We ran r2SCAN meta-GGA on InCuNb2 (P4/mmm) and found that its average volume of niobium atoms by Bader partitioning is 16.7 Å3, its average volume of copper atoms by Bader partitioning is 15.6 Å3 and its average volume of indium atoms by Bader partitioning is 19.4 Å3.
When GaPtScGe (C2/m) is calculated with r2SCAN meta-GGA, the ε2 at 0.5 eV excluding the intraband (Drude) term is 34, the ε2 at 0.75 eV excluding the intraband (Drude) term is 24, the ε2 at 1 eV excluding the intraband (Drude) term is 24, the ε2 at 1.25 eV excluding the intraband (Drude) term is 28, the ε2 at 1.5 eV excluding the intraband (Drude) term is 27 and the ε2 at 2 eV excluding the intraband (Drude) term is 22.
When Nd2CuScS5 (Cmc21) is calculated with r²SCAN shifted to the HSE06 gap, the refractive index along the a axis at 589 nm is 2.79, the RI at 589 nm (along b) is 3.06 and the index of refraction along c at a wavelength of 589 nm is 2.85.
When ScPtAl4Ge2 (R-3m) is calculated with r2SCAN meta-GGA, the main component Vzz of the EFG tensor at Sc is 0.30 ×10²¹ V/m², the asymmetry parameter of the electric field gradient at Sc is 0.00, the unsigned quadrupole coupling constant (QCC) of Sc is 1.62 MHz, the maximum scandium nuclear quadrupole resonance (NQR) frequency is 0.347 MHz, the main component Vzz of the EFG tensor at Ge is -0.95 ×10²¹ V/m² and the asymmetry parameter of the electric field gradient at Ge is 0.00.
We ran r2SCAN meta-GGA on Pa2SrBa3N6 (C2/m) and found that its E_form is -1.33 eV/atom.
When Ca2Ag3Au (Cm) is calculated with r2SCAN meta-GGA, the CIELAB lightness L* is 88, the CIE a* is -3, the color parameter b* is 5 and the C* is 6.
When MgFe(CO3)2 (P-1) is calculated with r²SCAN+U, the 45 component of the elastic stiffness tensor in Voigt notation is 9.3 GPa, the 46 component of the elastic stiffness tensor in Voigt notation is -12.2 GPa and the 56 component of the elastic stiffness tensor in Voigt notation is -5.3 GPa.
When α-FeP4 (P21/c) is calculated with GW (G0W0@r²SCAN), the calculated bandgap energy is 1.28 eV. Measurements on it find a band gap of 0.32 eV (monoclinic, 300 K, thermal gap, twice the resistivity activation energy, resistivity vs temperature).